First-principles data

1. α-cristobalite SiO2(101) with 4.9 single silanols per nm², band of the Si-O stretch of OH bonded to Si (mixed with the motion of the slab's own bonds; bend of OH bonded to Si; the higher in wavenumber of 2 such; 6 modes per cell) at the reacting site after the step O-H* + MoOCl4 → O-MoOCl3* + HCl, 1.6 nm² cell: DFT (PBEsol) (remark: the product may have lower forms) mean bond distance of the stretching bonds 1.630 Å